Simulation summary

compound & system & method & remark & lowest unoccupied orbital energy of the slab on the vacuum scale after the step, once any gaseous product has left [eV] \\
\hline
α-cristobalite SiO2(101) with 4.9 single silanols per nm² & reaction O-H* + SiH3Me → O-SiH2Me* + H2 (first ligand exchange), 1.63 nm² cell & HSE06-D3(BJ)//r2SCAN+rVV10 & - & -1.16 \\
hydroxylated α-Al$_2$O$_3$ (0001) with a bridging OH density of 15.3 nm⁻² & reaction O-H* + LaCp3 → O-La(C5H5)2* + CpH (first ligand exchange), 1.37 nm² cell & HSE06-D3(BJ)//r2SCAN+rVV10 & - & -1.50 \\
(2×1) dimer reconstruction of silicon (100) bearing one chemisorbed hydrogen atom on each dimer atom & reaction Si-H* + Ti(OMe)4 → Si-Ti(OMe)3* + MeOH (ligand exchange on a hydrogen-ended surface), 1.18 nm² cell & r2SCAN+rVV10 & its k-points omit Γ, so the gap may be too wide & -2.85 \\